Experiment gives TiSi (Pnma) a formation enthalpy of -39.2 kcal/mol, or -0.85 eV/atom (298 K). With MACE-MPA-0 (machine-learned potential), we obtain for FeB-type TiSi in Pnma, orthorhombic a ΔEf of -0.77 eV atom⁻¹.
Calculations on NbRuCo in P63/mmc with PBEsol yield a ΔEf of -0.25 eV atom⁻¹.
With HISS, we obtain for CuPtAl3 in P2/m (1 + 1 superlattice) an average volume per atom of 15.3 Å^3/atom.
With HSE06+D3, we obtain for Ga2Bi2SeS in P2/m (2 + 2 superlattice) a calculated band gap Eg of 0.77 eV.
Calculations on VWO4 in P2_1/m, monoclinic (periodic 4/4 multilayer) with r²SCAN yield an average distance from V to its 6 nearest neighbors of 1.968 Å.
Calculations on Sr2MnZnO2Se2 in P3m1, trigonal with PBEsol yield a maximum local spin moment of 4.194 μ_B and an optical transition energy (median) of 5.672 eV.
Calculations on Ag8InSbBi2 in P-4m2, tetragonal (periodic 1/1 multilayer) with rev-vdW-DF2 (remark: doubtful: it includes the strain energy of another functional's geometry) yield a ΔEf of 0.05 eV atom⁻¹.
With r2SCAN+rVV10, we obtain for CoIr2Si2 in P-3m1, trigonal a DOS within ~0.4 eV of EF of 0.248 states/eV per atom.
With PBEsol, we obtain for TiNiPt2Ga2 in Amm2, orthorhombic a ΔEf of -0.60 eV atom⁻¹.
In experiments on Mg2Si (Fm-3m), a = 6.39 Å (fluorite, X-ray powder diffraction) and the density is 1.99 g/cm³ (antifluorite). With PBEsol, we obtain for Mg2Si in Fm-3m an a-axis lattice constant of 6.325 Å, a D_calc of 2.014 g/cm^3, a mean nearest-neighbour distance of 2.739 Å and an average distance from Mg to its 4 nearest neighbors of 2.739 Å.
Calculations on LaYRh2In4 in C2/m, monoclinic (periodic 2/2 multilayer) with r²SCAN yield a D_calc of 8.248 g/cm^3, a mean nearest-neighbour distance of 2.758 Å, an a-axis lattice constant of 10.11 Å, a lattice parameter b of 4.468 Å, a unit cell dimension c of 15.92 Å and a conventional-cell β of 90.00 °.
With MACE-MPA-0 (machine-learned potential), we obtain for Rh6FeIr in P-3m1, trigonal (periodic 2/2 multilayer) a ΔEf of -0.02 eV atom⁻¹.
With PBEsol, we obtain for Sr2AgHgBi2 in P3m1 (2 + 2 superlattice) a DOS within ~0.4 eV of EF of 0.305 states/eV per atom, a GH of 16.25 GPa, a Hill Young's modulus EH of 42.34 GPa, a ν_VRH of 0.303, an isotropic aggregate VP of 2.645 km s⁻¹ and a transverse elastic wave velocity in the polycrystal of 1.406 km s⁻¹.
Calculations on MgPt2Si2 in Cmcm, orthorhombic with r²SCAN yield a ΔEf of -0.72 eV atom⁻¹.
With HSE06, we obtain for ordered TlAgSe0.5S0.5 in P2_1/m, monoclinic (periodic 2/2 multilayer) a D_calc of 7.970 g/cm^3, a mean nearest-neighbour distance of 2.864 Å, an a-axis lattice constant of 8.365 Å, a lattice parameter b of 4.279 Å, a unit cell dimension c of 8.564 Å and a conventional-cell β of 90.92 °.
With r²SCAN, we obtain for Ti3GeN in Cmcm, orthorhombic an a-axis lattice constant of 3.170 Å, a lattice parameter b of 10.45 Å, a unit cell dimension c of 8.068 Å, a D_calc of 5.724 g/cm^3, a mean nearest-neighbour distance of 2.194 Å and an average distance from Ge to its 8 nearest neighbors of 2.642 Å.